Calculated properties

Task: estimate the PBEsol result for La2InSn3Al4 in Amm2 (on the lattice of La2InGa3Al4).
Answer: DOS near E_F (about ±0.2 eV) 0.470 states/eV per atom

Task: estimate the PBEsol+SOC result for Sc5Co4Ni in P4/mmm.
Answer: DOS near E_F (about ±0.2 eV) 0.533 states/eV per atom, largest atomic spin magnetic moment 0.556 Bohr magnetons and largest magnitude of the atomic orbital moment μ_L 0.028 Bohr magnetons